{"compound": "LaCo2", "space_group": "Fd-3m", "method": "HSE06", "mean density of states in a window of roughly ±0.4 eV centred on EF [states/eV per atom]": 0.482, "near-EF spin polarization [%]": -26.24, "largest local magnetic moment (spin contribution) [μ_B]": 1.241}
{"compound": "Ca6Pd5Ag", "space_group": "Cmmm", "method": "r2SCAN-L", "mean density of states in a window of roughly ±0.4 eV centred on EF [states/eV per atom]": 0.336}
{"compound": "CuSbSe", "space_group": "P213", "system": "Sn_Sb center, 1 in 8", "method": "PBEsol", "mean density of states in a window of roughly ±0.4 eV centred on EF [states/eV per atom]": 0.406}
{"compound": "Co2Ni2PdPt5Cu6", "space_group": "P1", "method": "LDA", "mean density of states in a window of roughly ±0.4 eV centred on EF [states/eV per atom]": 1.057, "near-EF spin polarization [%]": -30.80, "largest local magnetic moment (spin contribution) [μ_B]": 1.716}
{"compound": "Sr2CaNbO6", "space_group": "P21/c", "system": "neutral v_Nb center, 40-atom cell", "method": "BEEF-vdW", "mean density of states in a window of roughly ±0.4 eV centred on EF [states/eV per atom]": 0.251}
{"compound": "WMo3Ru12", "space_group": "P-6m2", "system": "neutral W_Ru center (next to 2 Mo, 8 Ru and 2 W), 48-atom cell", "method": "PBEsol", "mean density of states in a window of roughly ±0.4 eV centred on EF [states/eV per atom]": 0.951}
{"compound": "Si3C", "space_group": "P-6m2", "system": "P_C center, 1 in 8", "method": "HSE06", "mean density of states in a window of roughly ±0.4 eV centred on EF [states/eV per atom]": 0.100}
{"compound": "Sn3Si5C3Ge5", "space_group": "Pm", "method": "rev-vdW-DF2", "mean density of states in a window of roughly ±0.4 eV centred on EF [states/eV per atom]": 0.082}
{"compound": "SrCa7", "space_group": "Fm-3m", "method": "HSE06", "mean density of states in a window of roughly ±0.4 eV centred on EF [states/eV per atom]": 0.930}
{"compound": "Nb2AlC MAX phase", "space_group": "P63/mmc", "system": "Cd_Al center, 25% Cd", "method": "PBEsol+SOC", "mean density of states in a window of roughly ±0.4 eV centred on EF [states/eV per atom]": 0.418}
{"compound": "Zn2Mo3O8", "space_group": "P63mc", "system": "Pb_Mo center, 1 in 6", "method": "PBEsol", "remark": "doubtful: this method may have relaxed the cell to another structure than the given one", "mean density of states in a window of roughly ±0.4 eV centred on EF [states/eV per atom]": 0.162}
{"compound": "Y3Sc2", "space_group": "R-3m", "system": "neutral v_Y center (next to 3 Sc and 9 Y), 35-atom cell", "method": "HSEsol", "mean density of states in a window of roughly ±0.4 eV centred on EF [states/eV per atom]": 1.335}